Calculated properties

SnPbSi2Ge4 (Pm) | DFT-LDA | formation energy from the elements 0.17 eV/atom
thortveitite (Sc2Si2O7) (C2/m) | r²SCAN (remark: doubtful: it includes the strain energy of another functional's geometry) | formation energy from the elements -3.48 eV/atom
B2 AlNi (Pm-3m, No. 221) | GGA-PBE | formation energy from the elements -0.67 eV/atom [lab value: formation enthalpy -120 kJ/mol (B2)]
Al₂PAs (R3m, No. 160) | GGA-PBE | formation energy from the elements -0.55 eV/atom
SnSi₃O₈ (Pmmm, No. 47) | GGA-PBE | formation energy from the elements -2.07 eV/atom
HfSiO₄ (Pmma, No. 51) | GGA-PBE | formation energy from the elements -2.98 eV/atom [lab value: HfSiO4 (hafnon (zircon structure), I41/amd): formation enthalpy -2050.6 kJ/mol (298 K, drop solution calorimetry)]
Cd₂AsBr (R3m, No. 160), 2D form, number of layers: 1 | LAK (remark: doubtful: it includes the strain energy of another functional's geometry) | formation energy from the elements -0.51 eV/atom
Sn₂Pb₃Se₂Te₃ (Imm2, No. 44) | WC (remark: doubtful: it includes the strain energy of another functional's geometry) | formation energy from the elements -0.39 eV/atom
CrSiTe₃ (R-3, No. 148) | GGA-PBE (remark: doubtful: it includes the strain energy of another functional's geometry) | formation energy from the elements -0.16 eV/atom
hexagonal LiO (P6₃/mmc, No. 194) | GGA-PBEsol | formation energy from the elements -1.49 eV/atom [lab value: formation enthalpy -151.9 kcal/mol for Li2O2 (298 K)]
Al₂AgCo (P4/mmm, No. 123) | GGA-PBE (remark: doubtful: it includes the strain energy of another functional's geometry) | formation energy from the elements -0.31 eV/atom
NbP (I4₁md, No. 109) | GGA-PBE | formation energy from the elements -1.03 eV/atom
GaAl₂P₂As (Imm2, No. 44) | GGA-PBEsol | formation energy from the elements -0.47 eV/atom
AlGa₂InAs₄ (Cm, No. 8) | PBE+D3 (remark: doubtful: it includes the strain energy of another functional's geometry) | formation energy from the elements -0.36 eV/atom
Cu₃Mn₉CN₂ (P-3m1, No. 164) | GGA-PBEsol | formation energy from the elements -0.10 eV/atom
MoCrTi₄N₆ (C2/m, No. 12) | GGA-PBEsol | formation energy from the elements -1.43 eV/atom